Simulation summary

| formula | symmetry | theory | total magnetic moment per atom [Bohr magnetons per atom] |
|---|---|---|---|
| TaNbNi6 | P4/mmm | r2SCAN meta-GGA | 0.00 |